Ba4SbTe2Br (space group I4/mmm); PBEsol; formation energy: -1.69 eV per atom
Ni₄Mn₃Cu (space group #42); r2SCAN+rVV10 (remark: doubtful: it includes the strain energy of another functional's geometry); formation energy: -0.08 eV per atom
BaPdSi₃ (space group #107); AM05; formation energy: -0.61 eV per atom
CdHg₅Se₂Te₄ (space group #8); r2SCAN; formation energy: -0.28 eV per atom